First-principles data

Formula	Symmetry	Case	Functional	Result
KMnFeAs₂	Cmme, no. 67	-	DFT (LDA)	N(E) within ~0.4 eV of EF 0.723 states/eV per atom; spin polarisation in the vicinity of the Fermi level -39.18 %; largest atomic spin magnetic moment 1.470 Bohr magnetons
Si₇C	Cm, no. 8	point defect Va_{Si}⁰ (site 3 of 7), supercell of 32 atoms	GFN1-xTB (tight binding)	N(E) within ~0.4 eV of EF 0.268 states/eV per atom